outward diffusion of N at the Rh(100) surface, 1.7 N atoms/nm², from its most stable site up to 2.15 Å deep to that on the surface
functional: RPBE on rescaled rev-vdW-DF2 geometries
overall activation barrier Ea (not ZPE-corrected): 0.07 eV

W(110), with half a layer of O in threefold hollows (2×1), etch step *W + *OH + HCl(g) → *W-Cl + H2O(g) (HCl turning OH into H2O; once the site has reacted with 1 HCl), 1.13 nm² cell
functional: RPBE//r2SCAN+rVV10
remark: not checked against measurements; a better way to the gas may need less; a lower path may exist
overall activation energy with desorption included, taken as the largest climb from any state to a later one: 0.35 eV